First-principles data

1. Ba1 F6 Mg2 (space group Fm-3m): DFT-r2SCAN shear modulus 49 GPa, Young's modulus 123 GPa
2. La1 Th3 (space group Pm-3m): DFT-r2SCAN shear modulus 35 GPa, Young's modulus 84 GPa